DFT results

| compound | space group | method | result |
|---|---|---|---|
| thallium protactinium chloride TlPa2Cl8 | P-1 | r2SCAN+rVV10 | states at the Fermi level 0.35 per eV per atom |
| lanthanum gold zinc phosphide LaAuZnP2 | P3m1 | r²SCAN | hydrostatic bulk modulus 81.2 GPa |
| magnesium manganese tantalum nitride Mg2MnTaN4 | P2/m | r²SCAN | absorption of a small sphere in water (400 to 700 nm) 6.6 μm²/μm³; absorption of a small sphere in water (700 to 1350 nm) 4.0 μm²/μm³ |
| Sr3Ga2Ge3 | Cmcm | r²SCAN | mean Bader charge (Sr) 1.32 e; mean Bader charge (Ga) -0.18 e; mean Bader charge (Ge) -1.20 e |
| radium calcium plutonium oxide Ra2CaPuO6 | C2/m | r²SCAN | electron effective mass 50.00 electron masses |
| magnesium palladium phosphide Mg2Pd21P6 | Fm-3m | r²SCAN | formation energy -0.56 eV per atom |
| La-Ru-Pd-Ga compound LaRu2PdGa4 | R-3m | r²SCAN | mean Bader basin volume (La) 23.5 Å³; mean Bader basin volume (Ru) 20.0 Å³; mean Bader basin volume (Pd) 15.7 Å³; mean Bader basin volume (Ga) 15.2 Å³ |
| CH3NH3SnI3 | Pm | r2SCAN+rVV10 | energy above hull 41 meV/atom; cohesive energy 3.25 eV/atom; density 3.67 g/cm³; formation energy with spin-orbit coupling -0.386 eV/atom |